DFT results

Task: estimate the LDA on r2SCAN+rVV10 geometries result for a slab model of the antipolar orthorhombic Pbca HfO₂ (100) surface (free-standing, 8 cation layers) (Miller indices referred to a 10.0 × 5.2 × 5.0 Å cell, clean surface) (remark: not checked against measurements).
Answer: specific surface energy (mean of both faces) 2.17 J m-2, ΔE_tot w.r.t. the bulk P21/c phase 474.0 meV per cation, E(parent bulk) − E(monoclinic P21/c bulk) 28.9 meV per cation and absolute vacuum-level difference between the two surfaces 0.00 eV

Q: What does LDA on r2SCAN+rVV10 geometries give for an unsupported 6-cation-layer ZrO₂ (100) slab cleaved from the monoclinic P21/c phase (clean film held at -1.5% biaxial lattice strain) (remark: not checked against measurements)?
A: The specific surface energy (mean of both faces, relative to the equally strained crystal) is 1.87 J m-2, the total energy minus that of the strain-free bulk P21/c structure is 520.5 meV per cation, the E_rel of the parent bulk at equal strain (ref. unstrained bulk m-phase, P21/c) is -3.2 meV per cation and the absolute vacuum-level difference between the two surfaces is 0.00 eV.

Q: What does PBEsol on r2SCAN+rVV10 geometries give for a free-standing (001) film of 6 cation layers cut from antipolar orthorhombic (Pbca) Hf0.5Zr0.5O2 (indexed on a 10.0 × 5.2 × 5.1 Å cell, Hf and Zr in alternate planes, bare) (remark: not checked against measurements)?
A: The specific surface energy (mean of both faces) is 1.77 J m-2, the ΔE_tot w.r.t. the bulk P21/c phase is 524.9 meV per cation, the E(parent bulk) − E(monoclinic P21/c bulk) is 41.1 meV per cation and the absolute vacuum-level difference between the two surfaces is 0.00 eV.

Q: What does PBEsol on r2SCAN+rVV10 geometries give for a free-standing (101) film of 4 cation layers cut from anatase (I41/amd) TiO2 (at +2% biaxial strain, bare) (remark: not checked against measurements)?
A: The specific surface energy (mean of both faces, relative to the equally strained crystal) is 0.63 J m-2 and the absolute vacuum-level difference between the two surfaces is 0.00 eV.